Simulation summary

- SiH(CH3)3* → Si(CH3)3* + H* on Ir(111) precovered with 11.6 F/nm², cell cross-section 1.03 nm^2: optB88-vdW//rev-vdW-DF2 (remark: the same calculation in rev-vdW-DF2 missed its lab check on clean surfaces' barriers; any barrier to entering the layer is left out) energy of the transition state relative to the gas-phase reactant -2.02 eV
- H2O2(ad) → 2 OH(ad) on Rh(111) (CH3C precoverage: 6.0 nm⁻²), cell cross-section 1.01 nm^2: RPBE//rev-vdW-DF2 (remark: any barrier to entering the layer is left out) energy of the transition state relative to the gas-phase reactant 0.28 eV
- the reaction HF* → F* + H* on Mo(110) precovered with 11.6 C per nm², 1.12 nm² cell: optB88-vdW//rev-vdW-DF2 (remark: the same calculation in rev-vdW-DF2 missed its lab check on clean surfaces' barriers; the layer has a lower arrangement that the search missed; the surface itself rearranges; counts from the reactant's rearranged layer; the search may have missed a lower arrangement of the layer; may include a further rebuilding of the surface; any barrier to entering the layer is left out) energy of the transition state relative to the gas-phase reactant -0.11 eV
- reaction Ru(EtCp)2* → Ru(cyclo[C(CHCH3)CHCHCHCH])(EtCp)* + H* on Ru(0001) precovered with 5.0 O per nm², cell cross-section 1.59 nm^2: optB88-vdW//rev-vdW-DF2 (remark: the same calculation in rev-vdW-DF2 missed its lab check on clean surfaces' barriers; the barrier may be too high, as the path starts above the reactants' lowest state; any barrier to entering the layer is left out) energy of the transition state relative to the gas-phase reactant -0.67 eV
- reaction Al(C2H5)3* → Al(C2H5)2* + C2H5* on Al/Ni-terminated NiAl(110) precovered with 2.1 CH2CHCH2 per nm², cell cross-section 0.94 nm^2: RPBE//rev-vdW-DF2 (remark: only an estimate, as no saddle converged) energy of the transition state relative to the gas-phase reactant 0.92 eV, energy of the transition state less that on the clean surface, both relative to the gas 0.50 eV